Simulation summary

When KTlZn2F6 (Fm-3m) is calculated with optB88-vdW, the electron band mass is 0.71 mₑ. When HgZnSeTe (Cc) is calculated with r2SCAN, the electron band mass is 0.04 mₑ. When LuBi3O4Br4 (I4mm) is calculated with rVV10, the electron band mass is 0.29 mₑ. We ran r2SCAN+rVV10 on AuAlSe2 (P-4m2) (remark: doubtful: the gap is so narrow that the bands may be inverted) and found that its electron band mass is 0.07 mₑ. When Ag2CdZn3Al2S8 (P1) is calculated with r2SCAN+SOC, the electron band mass is 0.22 mₑ. We ran optB88-vdW on Ba2ZrPdO6 (Fm-3m) (remark: doubtful) and found that its electron band mass is 0.36 mₑ. When Na2TlPS4 (I-42m) is calculated with SG4 (remark: doubtful), the electron band mass is 1.13 mₑ. When SnSi9 (I-4) is calculated with PBEsol (remark: doubtful), the electron band mass is 0.25 mₑ. When InGa3Sb4 (Pmm2) is calculated with HSE06, the electron band mass is 0.03 mₑ. We ran HSE06 on MgPbSe2 (P-3m1) and found that its electron band mass is 0.26 mₑ. When FrCsAgGaCl6 (F-43m) is calculated with PBEsol, the electron band mass is 0.25 mₑ. When Cu4TiSe4 (I-42m) is calculated with LDA, the electron band mass is 0.79 mₑ.